{"compound": "LaMo2Si2C", "space_group": "P4/mmm", "system": "Al(Si) defect, 1 in 8", "method": "PBEsol", "average DOS within approximately ±0.4 eV of the Fermi level [states/eV per atom]": 0.510}